With HSE06 (relaxed in HSE06), we obtain for F on O's site in amorphous In-Ga oxide (In:Ga = 1:2) (at an O site originally bonded to Ga at 1.94 Å, Ga at 1.97 Å, In at 2.19 Å) (remark: a learned potential made the glass; not checked against measurements; one site in one model; includes a lasting rearrangement of the glass) a (1+/1-) level's depth below the conduction band minimum of -0.90 eV.
Calculations on hexagonal SiC (4H, P6₃mc) with 1.0×10²¹ Sb atoms/cm³ occupying 2.08% of the Si positions (periodic neutral impurity centers of 3m symmetry, hexagonal site with a first shell of 4 C, pristine r2SCAN lattice vectors, non-SOC calculation) with TASK on r2SCAN geometries (remark: the same calculation in HSE06 missed its lab check; another form is close in energy, and other methods may prefer it) yield a calculated host band gap change from the same number of free electrons alone (jellium countercharge, no dopant atoms) of -0.026 eV, an electron effective mass from the plasma frequency (undoped host in jellium, same n) of 0.417 m_e and an unscreened plasma energy ħω_p of the undoped host at the same electron density in jellium of 1.83 eV.
Calculations on B_i at the Σ9(221)[1-10] STGB in RuAl (CsCl type) (solute coverage of 1.25 nm⁻²) with DFT-r2SCAN yield a shortest B–Ru interatomic distance of 2.06 Å, a shortest B–Al interatomic distance of 2.23 Å, a Q_Bader of solute B of -0.59 e and a grain boundary expansion relative to the clean boundary, measured along the boundary normal of 0.11 Å.
With scalar-relativistic CCSD(T), we obtain for an isolated pair of neutral P and In atoms (lowest electronic state found, relative to the separate atoms) (remark: not checked against measurements) a pair potential V(r) at r = 0.6 Å of 796.8 eV, a pair potential V(r) at r = 0.7 Å of 488.2 eV, a pair potential V(r) at r = 0.8 Å of 293.6 eV, a pair potential V(r) at r = 0.9 Å of 178.4 eV, a pair potential V(r) at r = 1 Å of 111.5 eV and a pair potential V(r) at r = 1.1 Å of 71.62 eV.